Simulation summary

At the HSE06 level, a barium-for-hafnium substitution paired with a silicon-for-hafnium substitution (Ba_Hf–Si_Hf) in monoclinic hafnium(IV) oxide (P21/c, no. 14) (remark: the host may rearrange around Ba_Hf–Si_Hf(+1); a lower state of Ba_Hf–Si_Hf(+1) may be missing) shows a defect magnetic moment μ in the q = +1 state of 1 μB.
According to HSE06, a silicon-for-zirconium substitution paired with a silicon-for-zirconium substitution (Si_Zr–Si_Zr) in baddeleyite (zirconium(IV) oxide) (remark: some electrons of Si_Zr–Si_Zr(-2) may be the host's own) has a defect magnetic moment μ in the q = -2 state of 0 μB.